{"compound": "InGaZnO4 (amorphous, low density, 5.53 g/cm³)", "system": "O atom (bonded to 1 In and 2 Zn at 1.82 to 2.14 Å), pristine structure from quench run 2", "method": "HSE06 on r2SCAN geometries", "remark": "such values missed their lab check; a learned potential made the glass", "quadrupole coupling C_Q of ¹⁷O [MHz]": 4.58}